First-principles data

formula & space group & system & functional & remark & result & lab value \\
\hline
CsK3AuCl3 & Pm-3m & - & r2SCAN & - & mean atomic volume 36.4 Å³ per atom & - \\
hafnium manganese sulfide (HfMn$_{2}$S$_{6}$) & #164 & - & rVV10 & - & mean atomic volume 19.6 Å³ per atom & - \\
As3 Ga1 In4 Sb2 & #160 & - & rev-vdW-DF2 & - & mean atomic volume 30.6 Å³ per atom & - \\
titanium tungsten vanadium carbide (TiWVC$_{3}$) & #156 & (10-10) in-plane biaxial strain of +1% & PBEsol & without LO-TO splitting & top zone-centre optical mode 676 1/cm & - \\
CaLaPrZn intermetallic & #139 & - & MACE-MPA-0 (machine-learned potential) & - & Debye temperature from elastic constants 179.9 K & - \\
Pd$_{2}$PtAu intermetallic & #123 & - & EAM (force field) & - & C44 60.45 GPa; Poisson's ratio (Voigt–Reuss–Hill average) 0.392; longitudinal wave velocity of the polycrystalline aggregate 4.050 km/s; transverse elastic wave velocity in the polycrystal 1.709 km/s; Debye temperature from elastic constants 231.8 K & - \\
gallium oxide (Ga$_{2}$O$_{3}$) & #160 & - & r2SCAN & doubtful & c-axis lattice thermal conductivity at 300 K 7.640 W/m-K & Ga2O3 (β, C2/m): thermal conductivity 21 W/(m K) \\
aluminum antimonide (AlSb) & #216 & (110)-plane biaxial strain: +1.5%, cell clamped out of plane & GLLB-SC & - & calculated smallest direct gap 2.308 eV & unstrained AlSb (F-43m): smallest direct gap 2.22 eV (300 K) \\
Li2HgBr4 & P-42m & - & r²SCAN+D3(BJ)-ATM & - & heat of formation -1.37 eV/atom & - \\
magnesium cadmium zinc telluride (Mg$_{2}$CdZnTe$_{4}$) & #38 & - & r²SCAN+rVV10 & - & m$_{h}$* (harmonic average over directions) 0.383 m_0 & - \\
C2 Ga2 Ti3 V1 & #156 & - & MS1 & - & mean atomic volume 13.1 Å³ per atom & - \\
As1 Ba1 Mo1 O6 & #149 & - & HSE06 & without LO-TO splitting & top zone-centre optical mode 760 1/cm & - \\
Nb3Al2 & P4/mbm & - & PBEsol & - & heat of formation -0.26 eV/atom & - \\
ordered Ba$_{0.5}$Ca$_{0.5}$N$_{2}$ & #5 & - & r²SCAN+D4 & - & density of states N(E) averaged over approximately E$_{F}$ ± 0.4 eV 0.469 states/eV per atom & - \\
cadmium gallium bismuth telluride (CdGa$_{4}$Bi$_{4}$Te) & #160 & - & HISS & - & calculated energy gap 0.00 eV & - \\
As2 Ca1 O8 Pt1 & #12 & - & optB86b-vdW & - & calculated energy gap 1.43 eV & - \\